Computed values

1. cubic Hf<sub>3</sub>N<sub>4</sub>: r2SCANh formation enthalpy -1.81 eV atom⁻¹
2. KH<sub>3</sub>Se<sub>2</sub>O<sub>6</sub> (#60): optB86b-vdW formation enthalpy -1.11 eV atom⁻¹ [lab value: formation enthalpy = -1329.1 kJ/mol, or -1.1479 eV/atom (polycrystal, 298.15 K, solution calorimetry)]
3. defect chalcopyrite ZnGa2S4 (I-4): r2SCAN+D4 formation enthalpy -0.90 eV atom⁻¹
4. rock-salt CrN: GGA-PBE formation enthalpy -0.48 eV atom⁻¹ [lab value: formation enthalpy = -124 kJ/mol, or -0.643 eV/atom (cubic)]
5. NaYTe4O10 (P42/nbc): DFT-LDA formation enthalpy -1.84 eV atom⁻¹
6. monoclinic B2S3 (P21/c): revPBE+D3 formation enthalpy -0.40 eV atom⁻¹ [lab value: formation enthalpy = -60.3 kcal/mol (298.15 K, crystalline)]
7. ferruccite (NaBF<sub>4</sub>) (#63), with r2SCAN cell and atomic positions: RPA formation enthalpy -3.14 eV atom⁻¹ [lab value: formation enthalpy = -1844 kJ/mol]
8. LiN3 (C2/m): DFT-LDA formation enthalpy -0.40 eV atom⁻¹ [lab value: formation enthalpy = 10.8 kJ/mol (298 K)]
9. Heusler Pd<sub>2</sub>HfIn: B3LYP formation enthalpy -0.76 eV atom⁻¹
10. NaAsS<sub>2</sub> (#14): LAK formation enthalpy -0.74 eV atom⁻¹
11. Cs<sub>2</sub>CrO<sub>4</sub> (#62): GGA-PBEsol formation enthalpy -2.08 eV atom⁻¹ [lab value: formation enthalpy = -341.57 kcal/mol (298 K)]
12. Y<sub>3</sub>Ga<sub>5</sub>O<sub>12</sub> garnet: GGA-PBE formation enthalpy -2.53 eV atom⁻¹
13. Co<sub>3</sub>Sn<sub>2</sub>S<sub>2</sub> (#166): optB88-vdW formation enthalpy -0.38 eV atom⁻¹
14. Zr3Al (Pm-3m): r2SCAN+D3 formation enthalpy -0.31 eV atom⁻¹
15. RbTbSe<sub>2</sub> (#166): HSE06 hybrid DFT formation enthalpy -1.95 eV atom⁻¹
16. sylvanite AgAuTe<sub>4</sub>: r2SCAN, corrected for spin-orbit coupling formation enthalpy -0.09 eV atom⁻¹